Calculated properties

Y2AgAu2 [P4/mbm]
functional: DFT (r2SCAN)
mean Bader charge (Y): 1.78 e
mean Bader charge (Ag): -0.49 e
mean Bader charge (Au): -1.53 e

Ni2In-type rubidium sulfide
functional: r²SCAN+rVV10
mean Bader charge (Rb): 0.76 e
mean Bader charge (S): -1.53 e

O6 Pd1 Sc1 Sr2 [P21/c]
functional: DFT (r2SCAN)
mean Bader charge (Sr): 1.63 e
mean Bader charge (Pd): 1.65 e
mean Bader charge (Sc): 2.06 e
mean Bader charge (O): -1.16 e

Au1 Ca1 Ga2 [Cmcm]
functional: DFT (r2SCAN)
mean Bader charge (Ca): 1.39 e
mean Bader charge (Au): -1.29 e
mean Bader charge (Ga): -0.05 e

In6 La2 Sr1 [P6/mmm]
functional: DFT (r2SCAN)
mean Bader charge (Sr): 1.31 e
mean Bader charge (La): 1.27 e
mean Bader charge (In): -0.64 e

Al1 Mg2 Zn1 [Amm2]
functional: DFT (r2SCAN)
mean Bader charge (Mg): 1.47 e
mean Bader charge (Zn): -1.75 e
mean Bader charge (Al): -1.20 e

Hg1 I6 Pb1 Tl2 [P1]
functional: r²SCAN+rVV10
mean Bader charge (Tl): 0.63 e
mean Bader charge (Pb): 0.98 e
mean Bader charge (Hg): 0.49 e
mean Bader charge (I): -0.46 e

C8H9BO5 [P-1]
functional: r²SCAN+rVV10
mean Bader charge (C): 0.24 e
mean Bader charge (H): 0.26 e
mean Bader charge (B): 2.30 e
mean Bader charge (O): -1.31 e